compound; case; theory; remark; isotropic ⁶⁷Zn hyperfine coupling a [MHz]; axial ⁶⁷Zn hyperfine coupling b (A∥ = a + 2b) [MHz]
wurtzite ZnO; Ag–Si complex (Ag_Zn–Si_Zn), charge +2, spin 1/2, about C1 symmetry, nucleus: Zn with 4 O at 1.94 to 2.13 Å, 3.39 Å from the atom with the most spin; HSE; the isotropic part lacks core polarization; -7.80; -0.90